DD-PBE0 on HSE06 geometries predicts that Y on La's site in hexagonal La2O3 (P-3m1) (charge +1, spin 1/2, about C1 symmetry, nucleus: La with 7 O at 2.30 to 2.85 Å, 2.85 Å from the atom with the most spin) (remark: the isotropic part lacks core polarization) has an isotropic part of the ¹³⁹La hyperfine tensor of -22.8 MHz and an axial component T of the ¹³⁹La A-tensor (A∥ = a_iso + 2T) of 8.80 MHz.